Computed values

When a SrLa4Ag5(110) slab [P4/mmm] (slab thickness = 10.7 Å) is calculated with AM05 (remark: doubtful: the cells may differ in a second way, such as a distortion that only some of them made, so their differences needn't come from the stated change), the electron work function is 1.96 eV. When a Hf5Co4Zn(110) slab [P4/mmm] (slab thickness = 6.7 Å) is calculated with HSE06 (remark: doubtful), the electron work function is 4.13 eV. We ran BLYP on a SrAu3(11-20) slab [R-3m] (slab thickness = 11.7 Å) and found that its electron work function is 3.84 eV. We ran r²SCAN on a (100)-oriented slab of PdAg4Sn (slab thickness of about 9 Å, indexed in the ordered cell, Ag atoms nearest the surface replaced with Au) and found that its electron work function is 4.87 eV. When a (100)-oriented slab of SrAu2Al2 (with a thickness of about 9 Å, orientation given in the ordered crystal's own axes) is calculated with HISS+SOC, the electron work function is 3.74 eV. We ran PBEsol on a (11-20)-oriented slab of La2Rh (thickness: approx. 8 Å) and found that its electron work function is 3.01 eV. When a TiAgAl2(100) slab [I-4m2] (slab thickness = 7.8 Å) is calculated with PBEsol, the electron work function is 4.31 eV. When an YPd2ZnGa2(11-20) slab [P-3m1] (slab thickness = 4.3 Å) is calculated with PBEsol, the electron work function is 4.44 eV. We ran HISS on a Hf6ZnSn2(10-10) slab [P-62m] (slab thickness = 6.6 Å) and found that its electron work function is 3.95 eV. When a MgBi2(001) slab [C2/m] (slab thickness = 8.6 Å) is calculated with r²SCAN, the electron work function is 4.23 eV. When a HfAg3(100) slab [P4/nmm] (slab thickness = 6.4 Å) is calculated with r²SCAN, the electron work function is 3.69 eV. When the (010) surface of Au5Cu [Amm2] (7.1 Å film) is calculated with PBEsol, the electron work function is 5.02 eV. When a Sr2NiCuP2(11-20) slab [P-6m2] (slab thickness = 4.0 Å) is calculated with r²SCAN, the electron work function is 2.84 eV. We ran r²SCAN on a (001) film of Cu3Sn (about 10 Å thick, with Ti for the outermost Sn) and found that its electron work function is 3.71 eV. We ran LDA on a (001)-oriented slab of MoSi2 (thickness of about 8 Å, with substitution of the outermost Si by Ge) and found that its electron work function is 4.64 eV. When a Sc2InN(10-10) slab [P63/mmc] (slab thickness = 11.2 Å) is calculated with r²SCAN, the electron work function is 3.24 eV. When a TiV2Mn(100) slab [Immm] (slab thickness = 8.8 Å) is calculated with LDA, the electron work function is 3.71 eV. We ran r²SCAN on a Zr6AuAg(100) slab [I4/mmm] (slab thickness = 11.2 Å) and found that its electron work function is 3.86 eV. We ran TM on a (0001) film of Co2Si3 (about 9 Å thick) and found that its electron work function is 4.70 eV. We ran AM05 on an Y6N5F(010) slab [C2/m] (slab thickness = 5.2 Å) (remark: doubtful) and found that its electron work function is 2.07 eV. When a ScAl2Si2(0001) slab [P-3m1] (slab thickness = 12.3 Å) is calculated with HSE06, the electron work function is 4.11 eV. When a (001)-oriented slab of Ta5Mo2 (~14 Å thick ({310} of the parent cubic lattice), outermost Ta replaced by Hf) is calculated with HSE06, the electron work function is 3.36 eV. We ran r²SCAN+SOC on the (110) surface of Ta4WRu [P4/mmm] (6.8 Å film) and found that its electron work function is 4.68 eV. We ran TM on the (010) surface of Ag3SeF2 [Immm] (7.7 Å film) (remark: doubtful) and found that its electron work function is 5.00 eV. When a CaAuAgIn(110) slab [F-43m] (slab thickness = 7.3 Å) is calculated with r²SCAN+rVV10 (remark: doubtful), the electron work function is 3.62 eV. When the (100) surface of SrPdAgSi2 [I-4m2] (6.5 Å film) is calculated with vdW-DF3-opt2, the electron work function is 4.09 eV. We ran LDA on an ordered Ba0.5Ca0.5(100) slab [P4/nmm] (slab thickness = 14.0 Å) and found that its electron work function is 2.66 eV. When a MgYPd(001) slab [Pnma] (slab thickness = 4.3 Å) is calculated with r²SCAN, the electron work function is 2.62 eV. When a CoNiSi2(001) slab [P21] (slab thickness = 4.4 Å) is calculated with PBEsol, the electron work function is 4.81 eV. When an IrAu8(110) slab [I4/mmm] (slab thickness = 18.2 Å) is calculated with LDA, the electron work function is 5.13 eV. We ran HSE06 on a Sc2Zn3Al(10-10) slab [P63/mmc] (slab thickness = 13.6 Å) and found that its electron work function is 3.49 eV. We ran HSE06 on Sr_K in a sheet of KOsOBr4 (1 out of 4) (remark: doubtful: this k-mesh is coarse for a metal) and found that its electron work function is 6.75 eV.